DFT results

According to DFT (PBEsol), the (010) facet of orthorhombic K2PdO2 (potassium palladium oxide) (Immm) (5.3 Å film) has an average nearest-neighbor distance of 2.199 Å, a distance between the top and bottom atomic planes of the slab of 2.976 Å and a shortest nearest-neighbor distance of 2.038 Å. According to rSCAN, the neutral Y vacancy in α-C2Y (24-atom cell, C-rich) (remark: doubtful: it includes the strain energy of another functional's geometry) has an E_form of 3.68 eV. At the DFT-LDA level, a (111) slab of Sn (about 8 Å thick, with Sb for the outermost Sn) shows a WF of 4.80 eV. At the r2SCAN+D4 level, monoclinic ordered InTe0.25Se0.25S0.5 (Pm) shows a me* of 0.14 m_0. At the DFT (PBE) level, rhombohedral ordered Hf0.5Zr0.5(10-10) (R-3m) (5.4 Å film) shows a density of states N(E) averaged over approximately EF ± 0.2 eV of 1.386 states/eV per atom. At the DFT-LDA level, the (100) surface of SrAg2Sn2 (I4/mmm) (9.2 Å film) shows a calculated band gap Eg of 0.00 eV. According to MACE-MPA-0 (machine-learned potential), monoclinic C3In6S2Te (Cm) has a compression modulus of 28 GPa. According to RPBE, TaNb2CN2 (P3m1) (remark: doubtful: it includes the strain energy of another functional's geometry) has a ΔEf of -0.90 eV per atom. According to DFT-LDA, a neutral native Al interstitial in monoclinic Al4GeO8 (C2/m) (26-atom cell, from the pure elements) (remark: doubtful: it includes the strain energy of another functional's geometry) has an E_form of 1.01 eV. According to DFT-LDA, a sheet of ZrNBr (Pmmn) (3 layers) has an energy of cleavage of 0.15 J m⁻². At the PBE0 level, InGa3SbP3 (R3m) shows a calculated band gap Eg of 1.66 eV. At the RPBE level, tetragonal GeO2(001) (I4_1/amd) (6.8 Å film) shows a calculated band gap Eg of 0.00 eV. In experiments on bulk GeO2 (rutile, P42/mnm), the band gap is 4.68 eV. According to GFN1-xTB (tight binding), B4N2AsP (P1) has a polycrystalline longitudinal sound velocity of 9.272 km/s, a transverse wave speed cT in a polycrystalline solid of 5.120 km/s and an elastic Debye temperature θD of 782.9 K. At the HSE06 hybrid DFT level, the neutral O vacancy (next to 2 Sb) in tetragonal AlBa2O6Sb (P4/mmm) (30-atom cell) shows a calculated largest spacing between adjacent energy levels near the Fermi level of 0.516 eV and a calculated energy of the lowest unoccupied state relative to the highest occupied state of 0.516 eV. According to HSE06 hybrid DFT, zinc-blende CdSe (F-43m) has a calculated band gap Eg of 1.42 eV. Experimentally, it has a band gap of 1.7 eV (sphalerite, 300 K, direct). At the HSEsol level, orthorhombic ordered Na0.5Li0.5H2N(010) (Fdd2) (8.4 Å film) shows a CBM depth below vacuum of 1.42 eV.